Compound; Symmetry; Theory; Result
MgVB3; Cmcm; r2SCAN; "magnitude of CQ(V) 3.66 MHz; highest NQR transition frequency for V 0.728 MHz"
K2BaInAs2; Pmc21; r2SCAN+rVV10; "magnitude of CQ(In) 81.4 MHz; highest NQR transition frequency for In 12.5 MHz"
Ba₂MgThSe₅; Cmc2₁; r2SCAN+rVV10; "magnitude of CQ(Th) 910 MHz; highest NQR transition frequency for Th 262 MHz"
Mg2Ga2Te5; P-3m1; r2SCAN+rVV10; "magnitude of CQ(Ga) 21.4 MHz; highest NQR transition frequency for Ga 10.7 MHz"
CuAu-type NaBi; -; r2SCAN+rVV10; "magnitude of CQ(Bi) 795 MHz; highest NQR transition frequency for Bi 132 MHz"
C₁₈H₈BrClF₂O₃; P1̄; r2SCAN+rVV10; "magnitude of CQ(Cl) 70.5 MHz; highest NQR transition frequency for Cl 35.4 MHz"
CsHoMnCl₆; P312; r2SCAN+U+rVV10; "magnitude of CQ(Mn) 2.70 MHz; highest NQR transition frequency for Mn 0.809 MHz; Vzz at the Cl nucleus -4.43 ×10²¹ V/m²; asymmetry parameter of the electric field gradient at Cl 0.60; magnitude of CQ(Cl) 8.74 MHz; highest NQR transition frequency for Cl 4.63 MHz"
C₁₀H₁₈BaN₂O₁₈; C2/m; r2SCAN+rVV10; "magnitude of CQ(N) 1.36 MHz; highest NQR transition frequency for N 1.02 MHz"